Calculated properties

Compound  Symmetry  System  Functional  Remark  Formation enthalpy [eV/atom]
PdNb2S2Se4  C2/m, monoclinic  sheet, 1 monolayer  r2SCAN-L  doubtful: it includes the strain energy of another functional's geometry  -0.81
BaSr4Nb4O15  P3m1, trigonal  -  MACE-MPA-0 (machine-learned potential)  -  -3.01
PbZn2CdSSe3  Pmm2, orthorhombic  -  HSE06 hybrid DFT  -  -0.65
zirconium monogermanide  Cmcm, orthorhombic  -  PET-MAD-S 1.6 (machine-learned potential)  -  -0.87